Computed values

r2SCAN+rVV10 shifted to the HSE06 gap gives PaPuCl5 [P21/m, No. 11] a refractive index at long wavelengths of 2.93, an electronic permittivity of 8.60, a refractive index at 589 nm of 1.91, a birefringence at long wavelengths of 1.224, a birefringence at 589 nm of 0.321 and an onset of direct absorption at 1 per μm of 0.68 eV. r2SCAN gives ytterbium tantalate [P2/c, No. 13] an electrons per atom (filled shells, Yb 5d) of 1.1, a band centre from the valence band top (filled shells, Yb 5d) of -3.33 eV, an electrons per atom (filled shells, Yb 4f) of 13, a band centre from the valence band top (filled shells, Yb 4f) of -1.30 eV, an electrons per atom (filled shells, Ta 5d) of 2.3 and a band centre from the valence band top (filled shells, Ta 5d) of -3.89 eV. r2SCAN+rVV10 shifted to the HSE06 gap gives Zr2Se3S [Pmn21, No. 31] a refractive index at 589 nm (along a) of 4.49, a refractive index at 589 nm (along b) of 4.48 and a refractive index at 589 nm (along c) of 3.33. r2SCAN gives TiNbRhIr [I-4m2] an interband ε2 (3 eV) of 25 and an interband ε2 (5 eV) of 14. r2SCAN predicts that Mg6In12Sn [R-3m] has a states at the Fermi level of 0.45 per eV per atom. r2SCAN+rVV10 shifted to the HSE06 gap predicts that C4H6AgN3 [Pna21, No. 33] has a refractive index at 589 nm (along a) of 1.85, a refractive index at 589 nm (along b) of 1.77 and a refractive index at 589 nm (along c) of 1.79. r2SCAN gives hafnium titanate [I41/a, No. 88] a mean Bader charge (Hf) of 2.77 e, a mean Bader charge (Ti) of 2.31 e and a mean Bader charge (O) of -1.27 e. r2SCAN predicts that La8PdAl2 [C2/m] has a unscreened plasma energy of free electrons of 2.26 eV, a least unscreened plasma energy over polarisations of 2.00 eV, a lowest plasmon of 11.33 eV, a plasmonic quality −ε1/ε2 at 633 nm of 0.35, a sunlight absorbed by an opaque piece of 35 % and a daylight through a 10 nm film of 20 %. r2SCAN+rVV10 shifted to the HSE06 gap gives Cs2K2ZnSb2 [R-3m, No. 166] a calculated onset above band gap of 0.63 eV, an onset of direct absorption at 10 per μm of 2.30 eV, a direct absorption at 589 nm of 1.4 per μm and an efficiency of an ideal solar cell 0.5 μm thick by direct absorption of 15.4 %. r2SCAN predicts that the Mössbauer hyperfine parameters of 57Fe in Hf4FeAl [P4/mcc, No. 124] has an isomer shift against α-iron (Fe) of -0.55 mm/s, a quadrupole splitting (Fe) of -0.88 mm/s, a field gradient Vzz (Fe) of -5.29 ×10²¹ V/m² and a field gradient's asymmetry (Fe) of 0.00. r2SCAN predicts that NbVC [P3m1, No. 156] (remark: metallic, and in good metals electrons carry most of the heat) has an electronic thermal conductivity by Wiedemann Franz at 300 K of 26 W/(m K), a bulk over shear modulus of 2.82, a longitudinal sound speed of 6.97 km/s, a transverse sound speed of 3.42 km/s, a mean sound speed of 3.84 km/s, a Debye temperature of 493 K and a minimum lattice thermal conductivity of 1.4 W/(m K). r2SCAN gives Pd8In2Bi [P4/mmm] an elastic constant (C11) of 182 GPa, an elastic constant (C12) of 117 GPa, an elastic constant (C13) of 129 GPa, an elastic constant (C33) of 185 GPa, an elastic constant (C44) of 67.8 GPa and an elastic constant (C66) of 62.0 GPa.